Computed values

| Crystal | Symmetry | Method | Mean distance from the Bi site to its 6 nearest neighbours [Å] |
|---|---|---|---|
| monoclinic Bi<sub>4</sub>Te<sub>4</sub>SeS | P2/m, no. 10 | r²SCAN+rVV10 | 3.044 |
| monoclinic GaBi<sub>3</sub>SeTe<sub>5</sub> | Pm, no. 6 | r²SCAN+rVV10 | 3.094 |
| monoclinic Na<sub>2</sub>ScBiS<sub>4</sub> | P2/m, no. 10 | r2SCAN meta-GGA | 2.791 |